Computed values

* alpha-quartz SiO2 in P3221, interstitial Au, charge +2, spin 1/2, about C2 symmetry, nucleus: O with 2 Si at 1.62 to 1.66 Å, 2.58 Å from the atom with the most spin, mean of 2 alike: DD-PBE0 on HSE06 geometries isotropic ¹⁷O HFCC -21.9 MHz, anisotropic ¹⁷O hyperfine coupling constant b (A∥ = a + 2b) -4.89 MHz, ¹⁷O quadrupole coupling constant -5.22 MHz, N↑ − N↓ in the atom's Voronoi cell 0.027 electrons
* monoclinic HfO2 in P21/c, N on O's site next to N on O's site, charge -1, spin 1/2, on the O site with 4 Hf at a mean 2.20 Å and the O site with 4 Hf at a mean 2.20 Å, about Ci symmetry, nucleus: O with 4 Hf at 2.14 to 2.26 Å, 2.78 Å from the atom with the most spin, mean of 2 alike: HSE06 (remark: this charge is never the stable one) isotropic ¹⁷O HFCC -4.31 MHz, anisotropic ¹⁷O hyperfine coupling constant b (A∥ = a + 2b) -2.69 MHz, N↑ − N↓ in the atom's Voronoi cell 0.016 electrons, s-orbital spin population in the atom's PAW sphere 0.001 electrons, PAW-sphere p spin population of the atom 0.012 electrons